We ran PBEsol on rescaled r²SCAN geometries on (111) cleavage through a layer of substitutional Re on Cu sites in copper in Fm-3m, No. 225 (4.52 Re atoms/nm² (1 per 4 primitive surface cells), charge-neutral supercell, cleaved between atomic layers 2.06 Å apart) (remark: not checked against measurements; may be of another magnetic state) and found that its W_sep(with Re) − W_sep(pure) per Re atom for rigid cleavage is 0.54 eV, its peak cohesive stress in unrelaxed cleavage, approximated by the stress at r2SCAN's peak-stress opening is 27.0 GPa and its estimated change in peak cohesive stress (σ_max − σ_max,pure)/σ_max,pure at the r2SCAN peak-traction opening is 13.9 %.